DFT results

orthorhombic NaPBr4 in Cmcm, #63 by PBE+D3(BJ) => calculated density 3.155 g/cm^3, average nearest-neighbor distance 2.532 angstrom, lattice constant a 9.849 angstrom, b-axis length 7.777 angstrom, cell length c 10.27 angstrom, mean distance between the phosphorus site and the 4 closest atoms 2.441 angstrom